Within DFT (PBEsol), orthorhombic InAl2P2As (space group Imm2, orthorhombic) is found to have an a-axis lattice constant of 4.003 Å, a lattice parameter b of 4.020 Å, a cell length c of 16.99 Å, a ρ of 3.713 g/cm³ and a mean nearest-neighbour distance of 2.423 Å.